Computed values

formula	symmetry	case	theory	remark	result
MgZn2-type CaCd2	-	(10-10) facet, t_film = 15.4 Å	DFT-LDA	doubtful: it includes the strain energy of another functional's geometry	E_surf 0.85 J m-2
Fe2Ge	I4/mmm, No. 139	(101) facet, t_film = 11.3 Å	HISS	doubtful	vacuum work function 3.63 eV
Ni2SeTe2	P-1, No. 2	-	r²SCAN	-	lattice constant a 6.299 angstrom; cell parameter along the b axis 6.472 angstrom; lattice constant c 6.528 angstrom; crystal density 7.274 g/cm3; average nearest-neighbor distance 2.424 angstrom; minimum interatomic distance 2.357 angstrom
AlCuTi	I4mm, No. 107	Zn-on-Cu substitution, on 1 of 9 sublattice sites	optB88-vdW	doubtful: it includes the strain energy of another functional's geometry	substitutional energy 0.13 eV
AgNa2P	Cmcm, No. 63	K-on-Na substitution, on 1 of 16 sublattice sites	HSE	doubtful: it includes the strain energy of another functional's geometry	substitutional energy 0.25 eV
Al5Co4Fe	P4/mmm, No. 123	-	GGA-PBEsol	-	lattice constant a 2.824 angstrom; lattice constant c 14.15 angstrom
In2Te	Cmcm, No. 63	(100) facet, t_film = 6.5 Å	r2SCAN+SOC	-	mean density of states in a window of roughly ±0.2 eV centred on E_F 0.328 states/eV per atom
Cu5GaAl2	I4/mmm	-	PET-OMAD-S (machine-learned potential)	-	volume 12.4 Å^3/atom